Measurements on PbTe (Fm-3m) find a refractive index of 5.5 (infrared). When rocksalt PbTe (Fm-3m, no. 225) is calculated with r²SCAN, of the electrons alone, at long wavelengths, the birefringence is 0.000 and the refractive index is 4.827.
When triclinic Zn11SiSb10 (P1, no. 1) (temperature: 600, bands: hse06, carriers: holes, doping: 19) is calculated with strained cells' levels (r²SCAN, without spin-orbit coupling), the holes' deformation potential is 1.5 eV.
When the (111) surface of Sc6Al2N (Fm-3m) is calculated with r2SCAN, the work function is 3.83 eV.
We ran r2SCAN on rhombohedral magnesium germanide Mg3Ge2 (R-3c, no. 167) and found that its shear modulus is 30 GPa and its Young's modulus is 76 GPa.
When monoclinic indium gallium nitride InGa3N4 (Cm, no. 8) is calculated with HSE06, the volume is 12.3 Å³/atom.
When triclinic magnesium indium tin phosphide MgIn3SnP5 (P1, no. 1) (bands: hse06, direction: fastest, kelvin: 300, field: 100, length: 50) is calculated with ensemble Monte Carlo (on r²SCAN's valleys corrected by HSE06), the mean velocity of electrons over their first 50 nm at 100 kV/cm is 4.01 10⁷ cm/s and the electron mobility along the field by Monte Carlo is 2700 cm²/(V s).
When CoAlO3 (R3c) (temperature: 300) is calculated with Boltzmann equation in r²SCAN, the mean lattice thermal conductivity at 300 K by the Boltzmann equation in r2SCAN is 60.37 W/(m K), the lattice thermal conductivity in r2SCAN at 300 K in the worst direction is 56.3 W/(m K), the ratio of the best direction's lattice thermal conductivity to the worst's at 300 K by the Boltzmann equation in r2SCAN is 1.22, the mean width of the phonons, as a share of their frequency, at 300 K by the Boltzmann equation in r2SCAN is 0.40 % and the share of the lattice thermal conductivity that is tunnelling between modes at 300 K by the Boltzmann equation in r2SCAN is 0.00 %.
We ran r²SCAN+rVV10 on the rhombohedral barium strontium titanium oxide BaSrTi2O6 (11-20) surface (R3m, no. 160) and found that its surface energy is 1.41 J/m2.